DFT-LDA gives Al1 O2 Pd1 (R-3m, no. 166) a density of states within about 0.2 eV of the Fermi level of 0.121 states/eV per atom.

WC predicts that Cd1 Co2 Mg1 O4 (R3m, no. 160) (remark: not the ground state) has a density of states within about 0.2 eV of the Fermi level of 0.722 states/eV per atom, a spin polarisation near the Fermi level of -92.37 % and a largest spin moment on one atom of 2.565 μB.